Computed values

[PBE0-D3(BJ)] gaseous NiCl2(CO) (remark: a ground state's spin is unsure): Ni-Cl distance (centre to ligand) = 2.106 Å, Ni-C distance (centre to ligand) = 1.959 Å, intrinsic atomic orbital charge on the central Ni = 1.14 e, Bader charge on the central Ni = 1.07 e
[PBE0-D3(BJ)] gaseous NiCl2(OH2): Ni-Cl distance (centre to ligand) = 2.115 Å, Ni-O distance (centre to ligand) = 2.021 Å, intrinsic atomic orbital charge on the central Ni = 1.18 e, Bader charge on the central Ni = 1.14 e
[ωB97X-D3(BJ)] transition state of the gas-phase silylation Ni(tmeda)Cl2 + Si2H6 → Ni(tmeda)(SiH3)Cl + SiH3Cl, triplet path; tmeda: tetramethylethylenediamine: Ni-Cl distance (breaking bond) = 2.61 Å, Ni-Cl Mayer bond order (breaking bond) = 0.29, Si-Si distance (breaking bond) = 2.56 Å, Si-Si Mayer bond order (breaking bond) = 0.55, Ni-Si distance (forming bond) = 2.52 Å, Ni-Si Mayer bond order (forming bond) = 0.48
[ωB97X-D3(BJ)] complex of NiHCl with AlH2Cl formed when NiCl2 and AlH3 exchange ligands in the gas phase, S = 1: Ni-Cl distance (bond that the reaction breaks) = 2.49 Å, Ni-Cl Mayer bond order (bond that the reaction breaks) = 0.34, Al-H distance (bond that the reaction breaks) = 3.73 Å, Al-H Mayer bond order (bond that the reaction breaks) = 0.00, Ni-H distance (bond that the reaction forms) = 1.51 Å, Ni-H Mayer bond order (bond that the reaction forms) = 1.00